DFT results

Task: estimate the r²SCAN result for a silicon dangling bond with back bonds to two oxygen atoms and one silicon atom near the interface of SiO2 with Si0.75Ge0.25(110) strained to match the silicon lattice (1.4 Å into the amorphous SiO2 from interface 1, total charge +1, reaction: Si-H + H in a bond of the channel → bare Si + H2) (remark: one path at one site in one model; the same calculation in HSE06 missed its lab check).
Answer: energy of the initial state relative to the neutral dangling bond alone, H2 in the gas and a hole at the valence edge of Si0.75Ge0.25 -0.35 eV, energy of the transition state relative to the neutral dangling bond alone, H2 in the gas and a hole at the valence edge of Si0.75Ge0.25 1.03 eV and energy of the final state relative to the neutral dangling bond alone, H2 in the gas and a hole at the valence edge of Si0.75Ge0.25 -0.11 eV

Task: estimate the r²SCAN result for a Ge2Si≡Si• center near the interface of HfO2/SiO2 with Si0.75Ge0.25(001) coherently strained to Si (0.6 Å into the Si0.75Ge0.25 from interface 4, the lower (001) face of Si0.75Ge0.25 against SiO2, total charge +1, reaction: Si-H + H on an anion → bare Si + H2) (remark: one path at one site in one model; the same calculation in HSE06 missed its lab check).
Answer: energy of the initial state relative to the neutral dangling bond alone, H2 in the gas and a hole at the valence edge of Si0.75Ge0.25 0.90 eV and energy of the transition state relative to the neutral dangling bond alone, H2 in the gas and a hole at the valence edge of Si0.75Ge0.25 1.31 eV